Computed values

Compound, Space group, System, Functional, Remark, Result
a-In–Ga–Zn–O with cation ratio In:Ga:Zn = 10:1:1, -, "O atom (bonded to 3 In and 1 Zn; 3.08 Å from the defect) at an O vacancy (charge +2; the missing O was bonded to 3 In and 1 Zn; nearest metals In at 2.0 Å, Zn at 2.2 Å, In at 2.2 Å, In at 2.9 Å and Zn at 3.1 Å)", HSE06 on r2SCAN geometries, such values missed their lab check; a learned potential made the glass; includes a lasting rearrangement of the glass, quadrupole coupling C_Q of ¹⁷O 1.20 MHz
TaBr5(ads) → TaBr4(ads) + Br(ads) on Al-terminated Al3Ta(110) at an Br precoverage of 7.2 nm⁻², -, simulation cell of 1.4 nm² in the surface plane, RPBE//rev-vdW-DF2, "the surface itself rearranges; the layer has a lower arrangement that the search missed; the layer rearranges into a higher form than its reference, and a lower one may exist; may include a further rebuilding of the surface; only an estimate, as no saddle converged; the reactant is unbound in this method, so this means little", activation barrier from the adsorbed reactant 1.36 eV
gas-phase reaction SnH3Cl + H2 → SnH4 + HCl, -, -, r2SCAN-D4//ωB97X-D3(BJ), -, reaction enthalpy at 298 K 76.6 kJ/mol
near-interfacial nitrogen vacancy in the Si3N4/GaN(1-100) system, -, "depth 4.4 Å in GaN from interface 2, 4 Ga nearest neighbours", DFT-HSE06, one site in one model; this method missed its lab check, vertical level above valence band of GaN (charge 0 to -1) 3.79 eV; relaxation energy after the vertical transition (charge 0 to -1) 0.70 eV; vertical level above valence band of GaN (charge -1 to 0) 2.33 eV; relaxation energy after the vertical transition (charge -1 to 0) 0.76 eV; mass-weighted displacement ΔQ between the charge states (0/-1) 3.0 amu^½ Å
H-passivated Ge(110), -, "neutral Se atom on Ge's site, 1.36 nm² slab cell", RPBE//r2SCAN+rVV10, r2SCAN+rVV10 missed its lab check, segregation energy from the sixth atomic layer to the third atomic layer (negative if favourable) 0.01 eV; segregation energy from the sixth atomic layer to the fourth atomic layer (negative if favourable) -0.02 eV
a-In–Ga–Zn–O with cation ratio In:Ga:Zn = 1:4:1, -, "O atom (bonded to 1 In and 3 Ga at 1.86 to 2.55 Å), pristine structure from quench run 5", HSE06 on r2SCAN geometries, such values missed their lab check; a learned potential made the glass, quadrupole coupling C_Q of ¹⁷O 3.98 MHz
gas-phase dissociation V(NtBu)H3 → VH3 + NtBu, -, -, B2GP-PLYP-D3(BJ)//ωB97X-D3(BJ), not checked against measurements; the double hybrid and the other functionals disagree, bond dissociation energy at 0 K 5.21 eV
2.0 HBr nm⁻² on initially bare Si(111) with the (2×2) adatom–rest-atom reconstruction, -, lateral cell area of 1.53 nm², r2SCAN+rVV10, "a rebuilt layer, which a real surface needn't reach", mean Bader charge (added Br bonded to 1 Si) -0.69 e; mean Br-Si bond length (added Br bonded to 1 Si) 2.238 Å
"thermal ALD of CuAl2 on Al/Cu-terminated θ-CuAl2(101) from [CuI]3, then AlH(CH3)2", -, "doses: 10 Pa for 2 s then 100 Pa for 10 s, with 5 s purges", a mean-field microkinetic model on rev-vdW-DF2 (worse than guessing on published processes), "this model missed its lab check; growth may be false or begin too cold, as the functionals may put it too far downhill; growth from the precursor alone may be false; saturation is unsure, as dense layers rebuild the surface; unlimited, CVD-like growth from an endless supply of gas, off the film's composition, with solid CuI favoured; the amount may depend on the film's assumed reach; the co-reactant alone keeps depositing its own metal; growth may be false, as a reactant would probably just condense", net Al growth per cycle (100 °C) 570 atoms/nm²; net Cu growth per cycle (100 °C) 110 atoms/nm²
"shorted KNbO3-based FeCAP (P4mm phase, (001) orientation) with V(001) electrodes", -, "16 cation planes thick, ending in NbO2 below and KO above, bcc V strained to fit the film, abrupt single-domain model, polarized away from the top interface, reached by spontaneous reversal from the opposite polarity", PBEsol on r2SCAN+rVV10 geometries, "the same calculation in HSE06 missed its lab check; the electrode is strained by up to 5.8%; sensitive to the k-mesh; carriers spilled into the film in r2SCAN+rVV10, so barriers and fields reflect a pinned band edge, not the interface", electron barrier (interface that the polarization points away from) -0.41 eV; electron barrier (interface that the polarization points toward) -0.26 eV; hole barrier (interface that the polarization points away from) 1.96 eV; hole barrier (interface that the polarization points toward) 1.81 eV
zincblende BP, "F-43m, cubic", Ir substituting for B, DD-RSH-CAM, a charge may not be stable, lowest stable charge -1 e
cation-codoped polar orthorhombic Hf0.5Zr0.5O2 containing Mg (6.25% of cation sites) and Nb (12.5% of cation sites), -, "fully relaxed, one Hf13Zr13Nb4Mg2O64 SQS, lowest unconstrained polarization switching pathway found for 32 f.u.", r2SCAN+rVV10, not checked against measurements, switching barrier 39.5 meV per formula unit
otherwise clean pseudomorphic Si0.5Ge0.5(001)-2×1 on Si (−2.0% in-plane strain), -, "reaction SH* → S* + H* (decomposition of an adsorbed fragment; the group's H moves to a surface Si atom that is two bonds from its site) at the two atoms of one dimer (Si-SH and Si-H), 2.36 nm² slab cell", r2SCAN+rVV10, one random arrangement of the alloy; the reference surface relaxed to a lower form, length of the new H-Si bond in the product 1.49 Å
transition state of the gas-phase reaction MoH2Cp2 + Si(CH3)(OSiH3)3 → MoH2(CH3)Cp + Si(OSiH3)3(cyclo[CHCHCHCHCH]), -, "singlet path, step 1 of 2; second reactant: a molecular model of a methyl; surface modeled: a low-k organosilicate", ωB97X-D3(BJ), -, Si-C distance (bond that the reaction forms) 3.01 Å; Si-C Mayer bond order (bond that the reaction forms) 0.07
wurtzite CdS, P63mc, interstitial Pd, DD-RSH-CAM, a lower state may be missing; less sure for a partly filled d or f shell; this method missed its lab check, transition level above valence band (+2/+1) 0.61 eV; transition level below conduction band (+2/+1) 2.20 eV; transition level above valence band (+1/0) 1.33 eV; transition level below conduction band (+1/0) 1.48 eV
the reaction Ti(CH3)2Cp2* + H* → Ti(CH3)Cp2* + CH4* on Si-terminated C49-TiSi2(021) (axes a < c < b), -, -, rev-vdW-DF2, this method puts whole depositions too far uphill, reaction energy (each species adsorbed separately) -0.08 eV